Calculated properties

Q: What does DFT-r2SCAN give for MgTi3N [Pm-3m] (on the lattice of MgZr3N)?
A: The density of states within about 0.2 eV of the Fermi level is 0.925 states/eV per atom.

Task: estimate the OFR2 result for Zn₇Rh [Fm3̄m] (remark: doubtful).
Answer: density of states within about 0.2 eV of the Fermi level 0.319 states/eV per atom

Task: estimate the r²SCAN-L result for MoPd₄ [I4/m] ((001) biaxial strain, ε = +3%).
Answer: density of states within about 0.2 eV of the Fermi level 0.828 states/eV per atom, energy relative to the unstrained cell 15.32 meV/atom and mean in-plane stress, positive in tension 5.005 GPa

Q: What does SCAN+rVV10 give for ZnIn [P6₃/mmc]?
A: The density of states within about 0.2 eV of the Fermi level is 0.271 states/eV per atom and the mean Fermi velocity is 12.97 10⁵ m/s.